beta-Ga2O3 in C2/m, Ca on Ga's site next to Cl on O's site, charge +1, spin 1/2, on the O site with 3 Ga at a mean 1.91 Å and the Ga site with 6 O at a mean 2.00 Å, about C1 symmetry, nucleus: Ca with 5 O at 2.11 to 2.36 Å and 1 Cl at 2.55 Å, part of the defect, 2.36 Å from the atom with the most spin by DD-PBE0 on HSE06 geometries (remark: the isotropic part lacks core polarization) -> a_iso for calcium-43 2.36 MHz, anisotropic ⁴³Ca hyperfine constant b (A∥ = a + 2b) -0.21 MHz